First-principles data

compound	symmetry	case	theory	vacuum work function [eV]
orthorhombic AlZnHf	Cmmm	(311) facet	DFT-r2SCAN	4.37
Al5Ge	Cmmm	(101) surface	DFT-PBEsol	4.18
HfCuGe2	P4/nmm	(113) surface	DFT-r2SCAN	4.21
rhombohedral HfSc$_4$N$_4$	R$\bar{3}$m	(0001) facet	DFT (LDA)	4.61
hexagonal ordered Zr$_{0.25}$Ti$_{0.75}$	P6$_3$/mmc	(10$\bar{1}$0) facet	DFT-r2SCAN	3.77
orthorhombic GaTiGe	Cmcm	(111) facet	DFT-r2SCAN	4.21
MgTa3Os4	I4/mmm	(116) surface	DFT-r2SCAN	4.31
ReGe2	C2/m	(10-1) surface	DFT-r2SCAN	4.76